First-principles data

crystal; space group; system; theory; remark; result
monoclinic HfO2; -; C_O–Ta_Hf pair, q = 0, S = 1/2, 4-fold coordinated O site with a mean Hf–O distance of 2.20 Å, approximate C1 symmetry; HSE06 hybrid DFT; this charge is never the stable one; "N↑ − N↓ summed over all C atoms 0.69 electrons; N↑ − N↓ summed over all Hf atoms 0.11 electrons; N↑ − N↓ summed over all O atoms 0.21 electrons; N↑ − N↓ summed over all Ta atoms -0.01 electrons"
4H-SiC; P63mc; Mg_Si–Sc_Si pair, polytype: 4H, defect charge: 0, total spin: 3/2, sites: hexagonal Si and quasi-cubic Si, approx. defect point group: Cs; PBEsol on HSE06 geometries; the ground state is unsure; "N↑ − N↓ summed over all C atoms 2.63 electrons; N↑ − N↓ summed over all Mg atoms 0.11 electrons; N↑ − N↓ summed over all Sc atoms 0.08 electrons; N↑ − N↓ summed over all Si atoms 0.18 electrons"
diamond (C); -; N_C–Sn_C pair, 0 charge state, S = 1/2, symmetry close to Cs; PBEsol on HSE06 geometries; -; "N↑ − N↓ summed over all C atoms 0.80 electrons; N↑ − N↓ summed over all N atoms 0.19 electrons; N↑ − N↓ summed over all Sn atoms 0.01 electrons"